Computed values

Cs3K3FeO4 (P6_3mc) by PBE+U => net magnetization 0.00 μB/atom
NiZnSn2 (P-3m1), ε_biax = -1% in the (0001) plane by PBE => lattice strain perpendicular to the (0001) planes 0.630 %
Ir11Ni (P-6m2) by LDA => density of states within about 0.4 eV of the Fermi energy 1.299 states/eV per atom
Pt4GeSi3 (R3m) by PBEsol => ρ_calc 12.91 g cm⁻³, avg. NN distance r_NN 2.497 Å, lattice parameter along the a axis 6.963 Å, unit-cell parameter c 8.610 Å, avg. NN distance at the Pt site (13 neighbors) 2.941 Å